Simulation summary

Calculations on B diffusing interstitially in niobium trialuminide (NbAl3) (I4/mmm) (in the fastest direction, nearly isotropic) with r2SCAN + harmonic transition-state theory (remark: not checked against measurements) yield a common logarithm of the diffusion constant in m² s⁻¹ at 100 °C of -36.9, a common logarithm of the diffusion constant in m² s⁻¹ at 400 °C of -23.0, a common logarithm of the diffusion constant in m² s⁻¹ at 800 °C of -16.2, an Arrhenius activation energy Ea of diffusion at 400 °C of 2.41 eV and a common logarithm of the diffusion frequency factor D₀ in m²/s at 400 °C of -4.9.
Calculations on I migration by the interstitial mechanism in NiSi (Pnma) (at rest I takes a site of Si and pushes that atom out, in the slowest direction, along [001]) with r2SCAN + harmonic transition-state theory (remark: not checked against measurements; the lowest interstitial has a host atom off its site, which may take a high barrier to reach; the small cell strains the interstitial, raising its energy; the small cell strains the saddle, raising its energy; one saddle of the network is mostly a move of host atoms, with an assumed prefactor; most of the impurity would be trapped at vacancies, so a measured diffusivity would be lower) yield a common logarithm of the diffusion constant in m² s⁻¹ at 100 °C of -38.8, a common logarithm of the diffusion constant in m² s⁻¹ at 400 °C of -24.4, a common logarithm of the diffusion constant in m² s⁻¹ at 800 °C of -17.9, an Arrhenius activation energy Ea of diffusion at 400 °C of 2.36 eV and a common logarithm of the diffusion frequency factor D₀ in m²/s at 400 °C of -6.7.
Calculations on B migration by the interstitial mechanism in TiSi2 (Cmcm) (on the way B takes a site of Si and pushes that atom out, in the slowest direction, along [010]) with PBEsol + harmonic transition-state theory on rescaled r2SCAN geometries and vibrations (remark: not checked against measurements; one hop wasn't confirmed by a DFT saddle, so a barrier may be higher; most of the impurity would be trapped at vacancies, so a measured diffusivity would be lower; reaching this path from the most stable site may cost more) yield a common logarithm of the diffusion constant in m² s⁻¹ at 100 °C of -27.9, a common logarithm of the diffusion constant in m² s⁻¹ at 400 °C of -17.6, a common logarithm of the diffusion constant in m² s⁻¹ at 800 °C of -12.9, an Arrhenius activation energy Ea of diffusion at 400 °C of 1.69 eV and a common logarithm of the diffusion frequency factor D₀ in m²/s at 400 °C of -5.0.
Calculations on N diffusing interstitially in osmium (Os) (P6_3/mmc) (in the slowest direction, within the (001) plane) with RPBE + harmonic transition-state theory on rescaled r2SCAN geometries and vibrations (remark: the same calculation in r2SCAN missed its lab check on diffusivities; reaching this path from the most stable site may cost more) yield a common logarithm of the diffusion constant in m² s⁻¹ at 100 °C of -27.3, a common logarithm of the diffusion constant in m² s⁻¹ at 400 °C of -17.9, a common logarithm of the diffusion constant in m² s⁻¹ at 800 °C of -13.5, an Arrhenius activation energy Ea of diffusion at 400 °C of 1.57 eV and a common logarithm of the diffusion frequency factor D₀ in m²/s at 400 °C of -6.1.
Calculations on Ar diffusing interstitially in Al1 Mo3 (Pm-3n) with RPBE + harmonic transition-state theory on rescaled r2SCAN geometries and vibrations (remark: not checked against measurements; most of the impurity would be trapped at vacancies, so a measured diffusivity would be lower) yield a common logarithm of the diffusion constant in m² s⁻¹ at 100 °C of -12.5, a common logarithm of the diffusion constant in m² s⁻¹ at 400 °C of -10.0, a common logarithm of the diffusion constant in m² s⁻¹ at 800 °C of -8.8, an Arrhenius activation energy Ea of diffusion at 400 °C of 0.42 eV and a common logarithm of the diffusion frequency factor D₀ in m²/s at 400 °C of -6.8.
With RPBE + harmonic transition-state theory on rescaled r2SCAN geometries and vibrations, we obtain for B diffusing interstitially in niobium carbide (NbC) (Fm-3m) (remark: not checked against measurements; most of the impurity would be trapped at vacancies, so a measured diffusivity would be lower) a common logarithm of the diffusion constant in m² s⁻¹ at 100 °C of -24.2, a common logarithm of the diffusion constant in m² s⁻¹ at 400 °C of -16.5, a common logarithm of the diffusion constant in m² s⁻¹ at 800 °C of -12.9, an Arrhenius activation energy Ea of diffusion at 400 °C of 1.28 eV and a common logarithm of the diffusion frequency factor D₀ in m²/s at 400 °C of -6.9.
Calculations on an excess chlorine atom in a-W2C (mean over cells, no tunneling) with RPBE + harmonic transition-state theory on rescaled r2SCAN geometries and vibrations (remark: not checked against measurements; the glass itself settled at a saddle, which makes this unsure; a most stable site has a host atom moved to another place, and a lower one may have been missed; mostly host atoms move at a saddle, so the prefactor is poor; a site's energy may be too low, if the glass itself settled; for H in metallic glasses such barriers are mostly above the measured ones; a learned potential made the glass; may be off by several orders of magnitude) yield a decadic logarithm of the 25 °C diffusion constant in m²/s of -66.1, a decadic logarithm of the 100 °C diffusion constant in m²/s of -54.2 and a decadic logarithm of the 400 °C diffusion constant in m²/s of -33.1.
Calculations on O diffusing interstitially in tungsten carbide (WC) (P-6m2) (in the fastest direction, nearly isotropic) with r2SCAN+rVV10 + harmonic transition-state theory on rescaled r2SCAN geometries and vibrations (remark: not checked against measurements; a lower path may have been missed; most of the impurity would be trapped at vacancies, so a measured diffusivity would be lower) yield a common logarithm of the diffusion constant in m² s⁻¹ at 100 °C of -44.3, a common logarithm of the diffusion constant in m² s⁻¹ at 400 °C of -27.0, a common logarithm of the diffusion constant in m² s⁻¹ at 800 °C of -18.9, an Arrhenius activation energy Ea of diffusion at 400 °C of 2.89 eV and a common logarithm of the diffusion frequency factor D₀ in m²/s at 400 °C of -5.3.